DFT results

## H2SeBr6 (C2/c)
r2SCAN+SOC results
valence spin splitting: 0.00 meV
valence spin splitting coefficient α: 0.00 eV Å
conduction spin splitting: 0.00 meV
conduction spin splitting coefficient α: 0.00 eV Å